When antifluorite Na2Se (Fm-3m) (+2% uniaxial strain along [001], other dimensions held) is calculated with LDA, the E_strained − E_unstrained is 1.560 meV per atom and the uniaxial stress σ (positive in tension) is 1.007 GPa.